Meep, on r2SCAN run on Zr3Co4Ge2Si2 [Immm] finished: dense-line contrast of the mask = 95.3 %, reticle-induced offset in best focus between two pitches = 5.7 nm
Meep, on r2SCAN+rVV10 run on ordered InSb0.5As0.5 [P-4m2, tetragonal] finished: dense-line contrast of the mask = 92.2 %, reticle-induced offset in best focus between two pitches = 14.2 nm
Meep, on r2SCAN run on Sc-Zr-Co compound Sc5ZrCo4 [P4/mmm, tetragonal] finished: dense-line contrast of the mask = 92.8 %, reticle-induced offset in best focus between two pitches = 13.4 nm
Meep, on r2SCAN run on terbium palladium antimonide (TbPdSb2) [P4/nmm, tetragonal] finished: dense-line contrast of the mask = 94.4 %, reticle-induced offset in best focus between two pitches = 7.7 nm
Meep, on r2SCAN+rVV10 run on lead selenide (PbSe2) [I4/mcm, tetragonal] finished: dense-line contrast of the mask = 93.0 %, reticle-induced offset in best focus between two pitches = 11.5 nm
Meep, on r2SCAN run on Mg-Zr-Ag compound MgZr2Ag [P4mm, tetragonal] finished: dense-line contrast of the mask = 93.7 %, reticle-induced offset in best focus between two pitches = 10.9 nm
Meep, on r2SCAN run on Lu-Ru compound Lu2Ru [I4/mcm, tetragonal] finished: dense-line contrast of the mask = 95.3 %, reticle-induced offset in best focus between two pitches = 9.0 nm
Meep, on r2SCAN run on Mg-Zr-Pt compound MgZrPt4 [F-43m, cubic] finished: dense-line contrast of the mask = 94.4 %, reticle-induced offset in best focus between two pitches = 7.5 nm
Meep, on r2SCAN run on scandium ruthenium boride (ScRu2B3) [Cmcm, orthorhombic] finished: dense-line contrast of the mask = 96.1 %, reticle-induced offset in best focus between two pitches = 6.2 nm